First-principles data

Within BEEF-vdW on rescaled rev-vdW-DF2 geometries, C out-diffusion at the Mo(110) surface (1.8 C atoms/nm², from its most stable site up to 2.15 Å deep to that on the surface) is found to have an overall energy barrier without zero-point correction of 1.00 eV.